When Ba2Ge2Si [C2/m] is calculated with DFT-r2SCAN, the mean net atomic charge of Ba from Bader analysis is 1.20 e, the mean net atomic charge of Ge from Bader analysis is -0.96 e and the mean net atomic charge of Si from Bader analysis is -0.48 e.
We ran DFT-r2SCAN on ScZr2Ga [P4/mmm] and found that its reflectivity (450 nm) is 53 %, its reflectivity (550 nm) is 60 %, its reflectivity (633 nm) is 67 % and its reflectivity (650 nm) is 66 %.
When Be1 Ge1 Rb2 Se4 [Fddd] is calculated with r2SCAN+rVV10, the rubidium 4p occupation number per atom is 6.0, the Rb 4p-band center vs. VBM (occupied states) is -10.76 eV, the germanium 4s occupation number per atom is 1.2, the Ge 4s-band center vs. VBM (occupied states) is -9.29 eV, the germanium 4p occupation number per atom is 2.2 and the selenium 4p occupation number per atom is 4.7.
We ran DFT-r2SCAN on Ag1 Rh2 Se4 [Fd-3m] and found that its Drude plasma frequency is 1.96 eV, its rms band velocity at the Fermi level is 1.98 ×10⁵ m/s and its ρ_0 × λ is 27.2 ×10⁻¹⁶ Ω m².
When Li2Ti2(PO4)3 [Pbcn] is calculated with DFT-HSE06, the theoretical smallest valence-to-conduction band separation at the same k-point is 0.29 eV.
When PtC2N2H8Cl2 [P-1] is calculated with r2SCAN+rVV10 shifted to the HSE06 gap, the static refractive index n(0) is 1.85, the high-frequency dielectric constant ε_∞ is 3.44, the 589 nm refractive index is 1.89, the static electronic birefringence is 0.049, the refractive-index anisotropy at 589 nm is 0.051 and the reciprocal dispersive power is 32.
When K3 Np2 S6 Y1 [C2/m] is calculated with r2SCAN+rVV10 shifted to the HSE06 gap, the static refractive index n(0) is 2.34, the high-frequency dielectric constant ε_∞ is 5.49, the 589 nm refractive index is 2.65, the static electronic birefringence is 0.365, the refractive-index anisotropy at 589 nm is 0.675 and the threshold energy for direct absorption of 1 per micrometer is 1.78 eV.
We ran r2SCAN+rVV10 on Bi1 Pt2 Sn1 Sr1 [P21/m] and found that its ε_2 at 3 eV excluding the intraband (Drude) term is 8.6 and its ε_2 at 5 eV excluding the intraband (Drude) term is 7.6.